DFT results

compound  space group  system  functional  calculated Eg [eV]  measured
Au  Fm-3m  (111) surface, 21.6 Å film  PBE  0.00  bulk Au (Fm-3m): band gap 0 eV (a metal, no gap)
monoclinic GeMgTe₃  Pm  -  HSE06  0.55  -
(11-20) rhombohedral AlB₂Ga₂P₅ surface  R3m  film thickness 7.2 Å  HSE06  1.66  -
tetragonal Se₂Si  I-42d  -  r²SCAN  2.80  Se2Si (phase not stated): band gap 2.4 eV